First-principles data

* Al6TeSe3S2, sheet: DFT-PBE calculated band gap 2.02 eV
* ZnO (zinc oxide) in F-43m, No. 216: DFT-PBE calculated band gap 0.66 eV; vs measured: band gap 3.27 eV (zinc blende)
* SnGeO4 in I-4m2, (100) surface, 5.9 Å film: DFT-PBEsol calculated band gap 1.17 eV
* Co2B (dicobalt boride) in I4/mcm, No. 140: optB88-vdW calculated band gap 0.00 eV; vs measured: band gap 0 eV (a metal, no gap)
* CdIn2Se2S2 in C2, No. 5: DFT-r2SCAN calculated band gap 1.66 eV; vs measured: CdIn2Se2S2 (phase not stated): band gap 1.95 eV (298 K)
* marcasite-type FeSe2 in Pnnm, (010) surface, 11.6 Å film: HSEsol (remark: doubtful) calculated band gap 0.80 eV; vs measured: bulk FeSe2 (Pnnm): band gap 0.9 eV
* ordered In0.5Ga0.5As in Cm, No. 8, (010) surface, 6.3-Å-thick slab: DFT (LDA) calculated band gap 0.41 eV; vs measured: In0.5Ga0.5As (alloy, F-43m): band gap 0.72 eV (polycrystal, 300 K, direct, n = 5e16 to 2.5e18 cm-3, photoconductivity)
* Pb4SnSe5 in I4/mmm, No. 139, (100) surface, 8.8-Å-thick slab: DFT-PBEsol calculated band gap 0.83 eV